Calculated properties

compound & system & theory & distance between the O-W neighbours that the load stretches most (at 0% strain) [Å] & largest void radius r$_{void}$ to the nearest atomic center at ε = 0% [Å] \\
\hline
interstitially O-doped Σ9 (114)[1$\bar{1}$0] symmetric tilt GB of bcc W & one O atom per 0.21 nm² of boundary, pulled along its normal at 0 K with the lateral lattice held, 34-site bicrystal 4.5 Å across at its narrowest with boundaries 13 Å apart, strain counted from the clean bicrystal's length & DFT-r2SCAN & 2.18 & 2.1 \\